DFT results

When the (101) facet of Na2Mg2NiH6 (Pnma) (Na termination above 2 H (out of NaH2), Na, Na (out of NaH2) and NaH3) is calculated with DFT (r2SCAN), the unoccupied surface-state depth (Ec − Ess) is 0.22 eV and the direction-averaged surface stress (tensile positive) is 0.0 N/m.
We ran r2SCAN with HSE06 band edges on Y_i in YCuSe2 (P2/m) and found that its (+1/0) donor level above the valence band is 1.58 eV and its (+1/0) donor level below the conduction band is 0.02 eV.
We ran r2SCAN+U on the (001) facet of mawbyite (PbFe2(AsO4)2(OH)2) (half a plane of PbO2 termination above As) and found that its direction-averaged surface stress (tensile positive) is 0.7 N/m.
When BaSr3Pd (Pmn2_1) is calculated with r2SCAN+rVV10, the E_exf is 45.1 meV Å⁻², the E_exf is 280 meV atom⁻¹, the single-layer work function Φ is 2.47 eV, the monolayer thickness between outermost atomic centers is 5.16 angstrom and the d_interlayer (bulk) is 7.53 angstrom.